compound	symmetry	case	method	remark	log₁₀(N_vac/N_host) for a trapped B fraction of 0.5 at T = 100 °C	log₁₀(N_vac/N_host) for a trapped B fraction of 0.5 at T = 400 °C	log₁₀(N_vac/N_host) for a trapped B fraction of 0.5 at T = 800 °C
orthorhombic NiSi	Pnma, no. 62	boron trapped by the nickel vacancy	DFT-r2SCAN	not checked against measurements	-16.2	-9.0	-5.7